DFT results

We ran r2SCAN+U on Mn2MoO2(BO3) in Pbam and found that its E_f is -2.2 eV per atom. When HfPdZn in P-62m is calculated with r²SCAN, the E_f is -0.6 eV per atom. When Li2Mg5Ni3O10 in P-1 is calculated with HSE, the E_f is -2.1 eV per atom. When Fe(CN)2 in P-31m is calculated with r²SCAN, the E_f is 0.2 eV per atom. When Sr2CdSn in Fm-3m is calculated with r²SCAN, the E_f is -0.6 eV per atom. When YSc3O6 in P6_3/m is calculated with GGA-PBE, the E_f is -3.5 eV per atom. When La2ThI2Br5 in I4/mmm is calculated with r2SCAN+U, the E_f is -1.8 eV per atom. We ran r²SCAN on Hg2CdS3 in C2 and found that its E_f is -0.4 eV per atom. When Ba2CoO3I in P4/nmm is calculated with r2SCAN+U+rVV10, the E_f is -2.1 eV per atom. When Mn2NiCuAs2 in P-62m is calculated with r²SCAN, the E_f is -0.3 eV per atom. When Rh2Se3 in Pbcn is calculated with r2SCAN+rVV10, the E_f is -0.5 eV per atom. We ran r²SCAN on Na2TeO3 in P-3 and found that its E_f is -1.6 eV per atom. When Na2TeO3 (P21/c) is measured, the formation enthalpy is -1003 kJ/mol.